First-principles data

## alpha-TeO$_{2}$, +1% biaxial strain in the (001) plane
SCAN+rVV10 results
calculated band gap: 3.24 eV
experimental value: unstrained TeO2 (P41212): optical gap = 3.5 eV

## TiNbRu3Al3 (space group Pmm2)
WC results
calculated band gap: 0.00 eV

## TiSiO$_{4}$ (space group Cmmm)
GW (G₀W₀@PBEsol) results
calculated band gap: 2.94 eV

## ordered Hf$_{0.5}$Zr$_{0.5}$Se$_{1.75}$Te$_{0.25}$ (space group Cm), -1% uniaxial strain along [001]
HSE12s results
calculated band gap: 0.32 eV